Calculated properties

* Hf5Sn3 [P63/mcm, no. 193]: DFT-r2SCAN DOS within ~0.4 eV of EF 0.547 states/eV per atom
* Ti2NiAl [I4/mmm, no. 139], neutral Al-on-Ni antisite, 32-atom cell: DFT-PBEsol (remark: doubtful: it relaxed to a cell whose proportions differ from the given one's by over 8%) DOS within ~0.4 eV of EF 1.044 states/eV per atom
* Mg3Zn8Ga [Cm, no. 8], neutral Zn vacancy defect (site 2 of 4), 36-atom cell: DFT-HSE06 DOS within ~0.4 eV of EF 0.254 states/eV per atom
* Zr5TaGe4 [P4/m, no. 83], neutral Ge self-interstitial, 30-atom cell: LAK DOS within ~0.4 eV of EF 0.464 states/eV per atom
* φ-AgIn2 [I4/mcm, no. 140]: DFT (LDA) DOS within ~0.4 eV of EF 0.405 states/eV per atom
* NbPtPd4 [Cmmm, no. 65], neutral Nb vacancy defect, 36-atom cell: DFT-r2SCAN (remark: doubtful: the average over energy may be far from the value at the Fermi level itself, and can even change the other way) DOS within ~0.4 eV of EF 0.705 states/eV per atom
* Ti6Zn7 [R-3m, no. 166]: DFT-r2SCAN DOS within ~0.4 eV of EF 0.661 states/eV per atom, spin polarization near the Fermi level 2.03 %, maximum spin magnetic moment on a single atom 1.250 μB
* Sc2Pt4AlSi3 [P-4m2, no. 115], neutral Sc self-interstitial, 40-atom cell: r2SCAN+SOC DOS within ~0.4 eV of EF 0.474 states/eV per atom
* (100)-oriented TiCu2 surface [Cmcm, no. 63], 11.8 Å film: HISS DOS within ~0.4 eV of EF 0.600 states/eV per atom
* AuSb [R-3m, no. 166]: DFT-PBEsol DOS within ~0.4 eV of EF 0.439 states/eV per atom
* Sr2MgPd4Sb3 [P-4m2, no. 115], Bi substitutional on Sb (5-fold site), 6.67% Bi: DFT-PBEsol DOS within ~0.4 eV of EF 0.431 states/eV per atom
* NbPd6Cu [P4/mmm, no. 123], neutral Cu-on-Pd antisite (next to 4 Cu and 8 Pd), 32-atom cell: r2SCAN+rVV10 DOS within ~0.4 eV of EF 0.646 states/eV per atom
* La2Pd4BiSb3 [P-4m2, no. 115], neutral Pd-on-Sb antisite (5-fold site), 30-atom cell: DFT-HSE06 DOS within ~0.4 eV of EF 0.374 states/eV per atom
* TaW3S2Se6 [P-6m2], neutral S interstitial, 48-atom cell: HSE06+D3(BJ) DOS within ~0.4 eV of EF 0.146 states/eV per atom
* AgS2 [Pa-3], neutral S vacancy, 24-atom cell: DFT-r2SCAN DOS within ~0.4 eV of EF 0.466 states/eV per atom
* Ni2Ge [P-62m], neutral Ni vacancy (12-fold site), 27-atom cell: DFT (LDA) DOS within ~0.4 eV of EF 0.474 states/eV per atom
* CoCuAl2 [Cmme, no. 67]: r2SCAN+rVV10 DOS within ~0.4 eV of EF 0.146 states/eV per atom
* Sr2Zn3Al5 [P-4m2, no. 115], neutral Al-on-Zn antisite (4-fold site), 30-atom cell: DFT-r2SCAN DOS within ~0.4 eV of EF 0.310 states/eV per atom
* MgPdAu6 [Fmmm]: DFT-PBEsol DOS within ~0.4 eV of EF 0.334 states/eV per atom
* CrGaAl2 [I4/mmm, no. 139], neutral Cr-on-Ga antisite, 32-atom cell: mBEEF DOS within ~0.4 eV of EF 0.347 states/eV per atom, spin polarization near the Fermi level 9.35 %, total spin moment ms of the cell 3.305 μB, maximum spin magnetic moment on a single atom 3.383 μB
* ZrP (zirconium monophosphide) [R3m, no. 160], S substitutional on P (site 2 of 2), 1 in 14: DFT-PBEsol DOS within ~0.4 eV of EF 0.314 states/eV per atom
* ZrIBr2 [Amm2, no. 38]: rVV10 DOS within ~0.4 eV of EF 0.622 states/eV per atom
* Y2Pt2Bi [P4/mbm, no. 127], neutral Y-on-Pt antisite, 30-atom cell: DFT-r2SCAN (remark: doubtful) DOS within ~0.4 eV of EF 0.439 states/eV per atom
* Ta4CoP [I422, no. 97], neutral Ta-on-Co antisite, 24-atom cell: DFT-HSE06 DOS within ~0.4 eV of EF 0.468 states/eV per atom